| formula | space group | theory | remark | result |
|---|---|---|---|---|
| K2NaRhF6 | Fm-3m | r2SCAN | - | splitting of the top two valence bands 0.00 eV |
| Y<sub>2</sub>Mn<sub>2</sub>B<sub>2</sub>C | C2/m, No. 12 | r2SCAN | - | CIELAB lightness 73; CIE a* -1; b* (CIELAB color) 0.00; CIELAB chroma 1 |
| strontium palladium germanide Sr<sub>2</sub>Pd<sub>6</sub>Ge | C2/m, No. 12 | r2SCAN | metallic, and in good metals electrons carry most of the heat | B/G ratio 2.91; longitudinal wave speed c<sub>L</sub> 4.15 km s⁻¹; transverse acoustic velocity 2.02 km s⁻¹; v<sub>m</sub> 2.27 km s⁻¹; θ<sub>D</sub> 252 K; minimum phonon thermal conductivity 0.64 W/(m K) |
| zirconium palladium phosphide ZrPdP | Pnma, No. 62 | r2SCAN | - | CIELAB lightness 75; CIE a* 1; b* (CIELAB color) 3; CIELAB chroma 3 |